Calculated properties

| compound | space group | method | remark | formation energy [eV per atom] | observed |
|---|---|---|---|---|---|
| GeSn | R-3m | DFT (PBEsol) | - | 0.02 | - |
| Co3Fe | Pm-3m | PET-OMat-S (machine-learned potential) | - | 0.01 | - |
| O2Pt3S4Zn | Amm2 | DFT (PBEsol) | doubtful: it includes the strain energy of another functional's geometry | -0.45 | - |
| Al2AsSb | R3m | PBEsol+D3(BJ) | doubtful: it includes the strain energy of another functional's geometry | -0.16 | - |
| Cu3Au-type CdPt3 | - | PET-OMat-S (machine-learned potential) | - | -0.18 | - |
| Ge2PbSe4Sn | Pm | DFT-LDA | - | -0.29 | - |
| BiNa3 | Fm-3m | r2SCAN meta-GGA | doubtful: it includes the strain energy of another functional's geometry | -0.50 | BiNa3 (hexagonal, P63/mmc): formation enthalpy -45.5 kcal/mol (298 K) |
| Fe6GeSi3Sn2 | P-6m2 | DFT-LDA | doubtful: it includes the strain energy of another functional's geometry | -0.19 | - |